DFT results

compound	space group	theory	remark	E_form [eV per atom]
mercury phosphide (HgP2)	No. 33	AM05	-	-0.02
ZnSb2Te	R3m	r2SCAN+D3(BJ)	-	-0.18
Ba2GeTe5	No. 8	optB88-vdW	doubtful: it includes the strain energy of another functional's geometry	-0.90
calcium palladium aluminum silicide (CaPdAlSi2)	No. 119	RPA@r2SCAN	-	-0.59
H2AlI5	No. 1	PET-OMat-S+D3(BJ) (machine-learned potential)	-	-0.58
intermetallic CaAuAgIn	No. 216	r2SCAN	-	-0.49
strontium copper silver arsenide (Sr3Cu2AgAs3)	No. 155	LDA	doubtful: it includes the strain energy of another functional's geometry	-0.79
ReTiMoS6	P3m1	rVV10	-	-0.88
mercury lead zinc telluride (HgPb2ZnTe4)	No. 12	PET-OMat-S (machine-learned potential)	-	-0.23
Ga5AlP3N3	No. 156	LDA	doubtful: it includes the strain energy of another functional's geometry	-0.37
intermetallic Y2ZnAl	No. 225	vdW-DF3-opt1	-	-0.44
intermetallic Hf3Zn2CdGa6	No. 12	WC	doubtful: it includes the strain energy of another functional's geometry	-0.38
Hf4PdGa	I422	PBEsol	-	-0.43
barium silver phosphide (BaAg2P4)	No. 70	TM	doubtful: it includes the strain energy of another functional's geometry	-0.26
Ga4AlAs2N3	No. 1	rev-vdW-DF2	doubtful: it includes the strain energy of another functional's geometry	-0.42
HfZrSe2Te2	No. 156	r2SCAN	doubtful: it includes the strain energy of another functional's geometry	-1.29